DFT results

monoclinic Lu4SnTe4 [C2/m, No. 12]
functional: PET-OMAD-S (machine-learned potential)
average volume per atom: 30.3 Å³/atom

vacancy-ordered double perovskite Br6Rb2Se, [111] axis strained uniaxially by -2.4%
functional: HSE06
theoretical minimum direct band gap: 2.817 eV
harmonic average of the effective mass of holes over crystal directions: 1.797 m0
strain energy Es: 1.216 meV/atom
applied uniaxial stress (σ > 0 for tension): -0.464 GPa